Simulation summary

Task: estimate the HSE06 + Boltzmann transport with a constant mean free path result for AsNiTi in Pnma (r2SCAN-optimized geometry with lattice parameters b < a < c) (remark: the same calculation in r2SCAN missed its lab check; a component's sign depends on the scattering that is assumed).
Answer: ordinary RH (B ∥ a, B → 0, 295 K) 1.63 ×10⁻¹⁰ m³/C, normal Hall coefficient at 295 K (low field along b, negative for n-type conduction) 3.60 ×10⁻¹⁰ m³/C, ordinary part of the weak-field Hall coefficient at 295 K for H//c (RH < 0 if electron-like) 5.28 ×10⁻¹⁰ m³/C and ordinary ⟨RH⟩ (295 K, B → 0, orientation average) 3.50 ×10⁻¹⁰ m³/C

Task: estimate the LC-ωPBE-D3(BJ)/SMD//B3LYP-D4 result for Si-Si bond oxidation by H2O2 in water (silicon cluster model SiH2(OH)-SiH2OH) (3 additional explicit water molecules, 1 M etchant, stepwise oxidation) (remark: this method missed its lab check; in ωB97M-V/SMD it lies below a neighboring minimum, so is no barrier from that side).
Answer: ΔG‡(TS1) relative to separated reactants (Si–O formation + 3 H transfers, 25 °C) 80.8 kJ mol⁻¹ and ΔG(TS2, 2 H transfers) vs. separated reactants at 25 °C 81.1 kJ mol⁻¹

Q: What does PBEsol give for a (001)-oriented rock-salt SrO/BaO superlattice (3 and 1 cation planes in turn, stress-free, space group P4/mmm, pseudocubic axes a ≤ b, single domain at 0 K and fixed strain) (remark: not checked against measurements; a very soft mode makes the permittivity uncertain normal to the layers; functionals disagree over twofold along one direction)?
A: The mean static dielectric constant ε0 is 51.6, the static permittivity ε⊥ perpendicular to the layers is 96.0, the static dielectric constant along a is 29.4, the static permittivity εb is 29.4 and the c-axis static κ is 96.0.

Task: estimate the RPBE at r2SCAN's lattice result for the H_i-H_i associate in α-alumina (charge +2, C1 symmetry, local vibrational mode: the 3rd highest of 6, a bend or wag of H across its bond to O).
Answer: vibrational frequency in the harmonic approximation 1260 1/cm